Relaxed structures from a DFT study of these cases:
- MoOCl4 adsorbed on hydroxylated monoclinic HfO2(-111), with 2.3 terminal OH and 2.3 bridging OH per nm²
- the reaction MoOCl4 → MoOCl3* + Cl* on hydroxylated monoclinic HfO2(-111), with 2.3 terminal OH and 2.3 bridging OH per nm²
- the reaction O-H* + MoOCl4 → O-MoOCl3* + HCl on hydroxylated monoclinic HfO2(-111), with 2.3 terminal OH and 2.3 bridging OH per nm²

They can include metastable forms and reference structures, such as a clean host or a free molecule. Learned potentials proposed many of the starting structures, and made any amorphous part.

A slab (Cl3H11Hf36MoO79), relaxed in r2SCAN+rVV10 with the first 45 atoms held:
130
Lattice="11.8704 0 0 -4.9449 11.0328 0 0 0 30" pbc="T T F"
H 5.751 0.775 6.004
H 0.148 4.439 6
H 6.411 8.122 6.001
O 6.536 0.742 6.556
O 0.933 4.409 6.553
O 7.196 8.091 6.554
H 7.313 2.317 6.789
H 1.708 5.995 6.787
H -3.897 9.674 6.787
O 7.827 3.063 7.194
O 2.221 6.74 7.193
O -3.384 10.418 7.194
O 10.59 0.437 7.717
O 4.985 4.115 7.717
O -0.62 7.793 7.717
O 4.18 0.523 7.891
O -1.425 4.201 7.891
O 4.84 7.878 7.891
O 1.743 1.992 8.309
Hf 9.5 2.307 8.263
O 8.008 5.67 8.308
Hf 3.895 5.984 8.263
O 2.403 9.348 8.307
Hf -1.71 9.662 8.263
Hf 6.26 0.164 8.485
O 8.253 0.694 8.528
Hf 3.756 2.563 8.468
Hf 0.655 3.841 8.484
O 2.648 4.372 8.528
Hf -1.849 6.241 8.467
Hf 6.92 7.519 8.484
O -2.957 8.05 8.527
Hf 4.416 9.918 8.467
Hf 0.508 0.409 8.787
Hf 6.774 4.087 8.787
Hf 1.168 7.764 8.787
O 5.817 2.116 9.188
O 0.213 5.793 9.187
O 6.478 9.47 9.187
O -0.556 2.245 9.378
O 5.71 5.923 9.378
O 0.104 9.6 9.378
O 8.502 3.201 9.728
O 2.897 6.879 9.728
O -2.708 10.556 9.728
O 3.708 2.791 10.428
O -1.91 6.451 10.433
O 4.367 10.117 10.441
O 6.619 0.143 10.794
O 1.011 3.839 10.777
O 7.28 7.521 10.814
O 0.199 0.287 10.947
O 6.468 3.985 10.943
O 0.86 7.662 10.942
Hf 5.493 1.979 11.294
Hf -0.111 5.653 11.28
Hf 6.156 9.336 11.3
Hf -0.266 2.283 11.536
O 4.217 0.417 11.552
O -1.384 4.081 11.586
Hf 5.993 5.97 11.584
O 4.885 7.768 11.602
Hf 0.375 9.645 11.589
O 9.634 1.653 11.69
Hf 8.515 3.466 11.739
O 4.038 5.375 11.72
O -1.601 9.036 11.685
Hf -2.691 10.87 11.738
Hf 2.901 7.19 11.753
Hf 8.351 0.103 11.994
Hf 2.763 3.808 11.972
Hf -2.844 7.475 12.004
O 1.767 1.82 12.308
O 8.039 5.449 12.336
O 2.407 9.155 12.366
O 7.23 1.946 12.5
O 1.638 5.648 12.494
O -3.972 9.317 12.579
O 4.544 2.982 12.843
O -1.073 6.642 12.828
O 5.198 10.266 12.889
O -0.273 2.561 13.559
O 0.355 9.95 13.613
O 6.06 6.331 13.65
O -2.346 10.947 13.837
O 8.827 3.499 13.898
O 3.226 7.244 13.933
O 2.423 3.67 14.05
O 8.024 0.006 14.075
O -3.22 7.302 14.105
Hf 7.798 5.318 14.424
Hf 1.496 1.711 14.46
Hf 2.064 9.077 14.512
O 0.025 5.024 14.749
O 0.237 0.126 14.831
O 5.565 1.384 14.827
Hf 7.556 1.903 14.818
Hf 4.498 3.22 14.81
Hf 2.008 5.604 14.792
Hf -1.092 6.832 14.78
Hf -3.528 9.366 14.754
Hf 5.172 10.595 14.834
O 6.53 3.774 14.934
Hf -1.243 3.441 15.046
O 0.918 7.427 14.979
Hf 4.942 7.214 15.104
O -1.505 8.788 15.156
O 6.397 8.759 15.181
Hf -0.725 10.829 15.198
O 4.096 5.266 15.288
O 9.672 1.549 15.424
O -2.331 5.293 15.548
O 3.912 9.074 15.501
O 3.24 1.752 15.569
O 0.435 2.67 16.1
O 1.037 10.049 16.138
O 6.811 6.108 16.31
O -2.602 10.404 16.441
H 0.965 3.41 16.496
H 1.553 10.788 16.55
O 1.769 4.98 16.707
O 7.318 1.329 16.752
H 1.906 0.111 16.876
H 8.117 1.299 17.284
H 2.542 4.989 17.279
O 5.269 4.037 17.528
Cl 4.598 7.095 17.721
Mo 6.332 5.295 17.829
Cl 8.288 4.204 18.17
Cl 6.283 5.915 20.027

A slab (Cl4H12Hf36MoO79), relaxed in r2SCAN+rVV10 with the first 45 atoms held:
132
Lattice="11.8704 0 0 -4.9449 11.0328 0 0 0 30" pbc="T T F"
H 5.751 0.775 6.004
H 0.148 4.439 6
H 6.411 8.122 6.001
O 6.536 0.742 6.556
O 0.933 4.409 6.553
O 7.196 8.091 6.554
H 7.313 2.317 6.789
H 1.708 5.995 6.787
H -3.897 9.674 6.787
O 7.827 3.063 7.194
O 2.221 6.74 7.193
O -3.384 10.418 7.194
O 10.59 0.437 7.717
O 4.985 4.115 7.717
O -0.62 7.793 7.717
O 4.18 0.523 7.891
O -1.425 4.201 7.891
O 4.84 7.878 7.891
O 1.743 1.992 8.309
Hf 9.5 2.307 8.263
O 8.008 5.67 8.308
Hf 3.895 5.984 8.263
O 2.403 9.348 8.307
Hf -1.71 9.662 8.263
Hf 6.26 0.164 8.485
O 8.253 0.694 8.528
Hf 3.756 2.563 8.468
Hf 0.655 3.841 8.484
O 2.648 4.372 8.528
Hf -1.849 6.241 8.467
Hf 6.92 7.519 8.484
O -2.957 8.05 8.527
Hf 4.416 9.918 8.467
Hf 0.508 0.409 8.787
Hf 6.774 4.087 8.787
Hf 1.168 7.764 8.787
O 5.817 2.116 9.188
O 0.213 5.793 9.187
O 6.478 9.47 9.187
O -0.556 2.245 9.378
O 5.71 5.923 9.378
O 0.104 9.6 9.378
O 8.502 3.201 9.728
O 2.897 6.879 9.728
O -2.708 10.556 9.728
O 3.7 2.783 10.432
O -1.9 6.451 10.434
O 4.365 10.118 10.434
O 6.61 0.144 10.786
O 1.017 3.833 10.789
O 7.279 7.52 10.802
O 0.205 0.29 10.943
O 6.467 3.986 10.947
O 0.86 7.654 10.939
Hf 5.485 1.992 11.306
Hf -0.105 5.651 11.294
Hf 6.15 9.332 11.29
Hf -0.261 2.283 11.544
Hf 0.386 9.635 11.547
O 4.218 0.411 11.586
O -1.379 4.087 11.588
Hf 5.991 5.972 11.595
O 4.879 7.77 11.593
O 9.639 1.662 11.681
Hf 8.517 3.477 11.736
O 4.033 5.37 11.72
O -1.6 9.036 11.681
Hf -2.692 10.864 11.74
Hf 2.907 7.181 11.757
Hf 8.354 0.113 11.975
Hf 2.771 3.796 12.001
Hf -2.841 7.465 11.981
O 1.769 1.797 12.336
O 8.051 5.462 12.324
O 2.411 9.156 12.346
O 7.243 1.948 12.48
O 1.64 5.639 12.509
O -3.984 9.311 12.559
O -1.064 6.667 12.85
O 4.526 2.971 12.858
O 5.206 10.292 12.868
O -0.273 2.569 13.567
O 6.067 6.348 13.628
O 0.35 9.9 13.581
O 8.846 3.511 13.891
O 3.207 7.259 13.946
O -2.386 10.894 13.894
O 8.019 0.006 14.05
O 2.401 3.642 14.087
O -3.192 7.333 14.092
Hf 7.775 5.321 14.423
Hf 1.485 1.706 14.489
Hf 2.109 9.057 14.499
O 5.594 1.375 14.748
Hf -3.585 9.319 14.704
Hf 7.586 1.92 14.788
O 6.522 3.754 14.82
O 0 5.067 14.76
Hf 1.998 5.616 14.796
Hf -1.109 6.879 14.814
Hf 5.152 10.6 14.812
O 0.235 0.119 14.902
Hf 4.485 3.222 14.864
Hf -1.245 3.471 15.048
O 0.893 7.458 14.99
O 6.356 8.747 15.094
Hf -0.601 10.846 15.068
O 4.079 5.255 15.183
Hf 4.947 7.196 15.161
O 9.676 1.558 15.398
O -1.619 8.891 15.394
O -2.343 5.329 15.542
O 3.911 9.098 15.498
O 3.249 1.636 15.571
O 0.432 2.696 16.104
O 1.064 10.066 16.107
O 6.675 6.035 16.177
H 0.964 3.432 16.508
H 1.582 10.806 16.522
O 7.308 1.335 16.705
O 1.789 4.993 16.7
O -3.518 9.887 16.92
H -4.28 10.395 17.222
H 8.053 1.368 17.31
H 2.554 5.01 17.285
H -3.43 9.118 17.519
Cl 5.005 3.698 17.559
Cl 4.561 7.119 17.69
O 7.915 4.268 17.821
Mo 6.708 5.414 17.898
Cl 8.115 7.229 18.512
Cl 6.049 5.363 20.097
